First-principles data

r2SCAN gives the CsCl-type RuAl Σ3 (111)[1-10] symmetric tilt boundary with Mn replacing Ru (solute concentration per unit boundary area: 1.62 nm⁻²) (remark: not checked against measurements) a segregation energy from the same sort of site in bulk RuAl (negative if bound) at the most stable site of -0.05 eV.